Calculated properties

## wurtzite GaN (space group P63mc, No. 186), arsenic-arsenic pair (As(N)–As(N)), charge +1, spin 1/2, about Cs symmetry, nucleus: Ga with 3 N at 1.92 to 1.93 Å and 1 As at 2.28 Å, 2.28 Å from the atom with the most spin, mean of 2 alike
HSE06 results
remark: the isotropic part lacks core polarization
gallium-69 contact hyperfine constant: -26.2 MHz
b(⁶⁹Ga) (axial hf term, A∥ = a + 2b): -1.20 MHz

## zinc blende GaP (space group F-43m, No. 216), cadmium-hydrogen pair (Cd(Ga)–H(i)), charge -1, spin 1/2, about C3v symmetry, nucleus: Ga with 4 P at 2.36 to 2.37 Å, 2.97 Å from the atom with the most spin, mean of 3 alike
r2SCAN on HSE06 geometries results
remark: this charge is never the stable one; the isotropic part lacks core polarization; in a test radical the isotropic part was over 25% off the all-electron value
gallium-69 contact hyperfine constant: 35.8 MHz
b(⁶⁹Ga) (axial hf term, A∥ = a + 2b): 0.32 MHz

## beta-Ga2O3 (space group C2/m, No. 12), gallium-site molybdenum (Mo(Ga)), charge +1, spin 1, on the Ga site with 6 O at a mean 2.00 Å, about C1 symmetry, nucleus: Ga with 6 O at 1.92 to 2.08 Å, 3.09 Å from the atom with the most spin
DD-PBE0 on HSE06 geometries results
remark: the isotropic part lacks core polarization
gallium-69 contact hyperfine constant: 72.7 MHz
b(⁶⁹Ga) (axial hf term, A∥ = a + 2b): 1.63 MHz

## cubic GaAs, zinc-vacancy pair (Zn(Ga)–V(As)), charge -1, spin 1/2, about Cs symmetry, nucleus: Ga with 3 As at 2.51 to 2.64 Å and 1 Ga at 2.88 Å, 3.55 Å from the atom with the most spin, mean of 2 alike
DD-PBE0 on HSE06 geometries results
remark: this charge is never the stable one; the isotropic part lacks core polarization
gallium-69 contact hyperfine constant: 233 MHz
b(⁶⁹Ga) (axial hf term, A∥ = a + 2b): 7.39 MHz

## alpha-Al2O3 (space group R-3c), Ga on Al's site next to Ga on Al's site, charge -1, spin 1/2, about C1 symmetry, nucleus: Ga with 6 O at 1.86 to 2.12 Å, part of the defect, 2.85 Å from the atom with the most spin
r2SCAN on HSE06 geometries results
remark: this charge is never the stable one; the isotropic part lacks core polarization; in a test radical the isotropic part was over 25% off the all-electron value
gallium-69 contact hyperfine constant: 55.6 MHz
b(⁶⁹Ga) (axial hf term, A∥ = a + 2b): -0.19 MHz

## m-ZrO2, carbon-gallium pair (C(O)–Ga(Zr)), charge 0, spin 1/2, on the O site with 3 Zr at a mean 2.09 Å, about C1 symmetry, nucleus: Ga with 3 O at 1.86 to 1.99 Å and 1 C at 1.92 Å, part of the defect, 1.92 Å from the atom with the most spin
r2SCAN on HSE06 geometries results
remark: this charge is never the stable one; the isotropic part lacks core polarization; in a test radical the isotropic part was over 25% off the all-electron value
gallium-69 contact hyperfine constant: -160 MHz
b(⁶⁹Ga) (axial hf term, A∥ = a + 2b): 6.22 MHz

## HfZrO4 (space group Pc, No. 7), gallium-tungsten pair (Ga(Hf)–W(Hf)), polar orthorhombic phase, Hf and Zr in alternate (001) planes, charge 0, spin 1/2, about C1 symmetry, nucleus: Ga with 6 O at 1.93 to 2.25 Å, part of the defect, 3.71 Å from the atom with the most spin
DD-PBE0 on HSE06 geometries results
remark: the isotropic part lacks core polarization
gallium-69 contact hyperfine constant: -0.74 MHz
b(⁶⁹Ga) (axial hf term, A∥ = a + 2b): 0.32 MHz

## wurtzite AlN, gallium-sulfur pair (Ga(Al)–S(N)), charge 0, spin 1/2, about Cs symmetry, nucleus: Ga with 3 N at 1.96 to 1.97 Å, 1 S at 2.36 Å and 1 Al at 2.63 Å, part of the defect and with the most spin
r2SCAN on HSE06 geometries results
remark: the isotropic part lacks core polarization; in a test radical the isotropic part was over 25% off the all-electron value
gallium-69 contact hyperfine constant: 1406 MHz
b(⁶⁹Ga) (axial hf term, A∥ = a + 2b): 78.1 MHz

## rutile GeO2 (space group P42/mnm, No. 136), gallium-silicon pair (Ga(Ge)–Si(Ge)), charge +1, spin 1, about Cs symmetry, nucleus: Ga with 6 O at 1.87 to 2.10 Å, part of the defect, 2.1 Å from the atom with the most spin
DD-PBE0 on HSE06 geometries results
remark: the isotropic part lacks core polarization
gallium-69 contact hyperfine constant: -29.6 MHz
b(⁶⁹Ga) (axial hf term, A∥ = a + 2b): -0.80 MHz